Calculated properties

Crystal & Symmetry & Method & Density [g/cm3] & E$_{hull}$ (compound itself excluded from the hull) [meV/atom] & Crystal binding energy relative to isolated atoms [eV per atom] \\
\hline
NaLi2TaS4 & I-42m & r2SCAN & 3.08 & 23 & 4.35 \\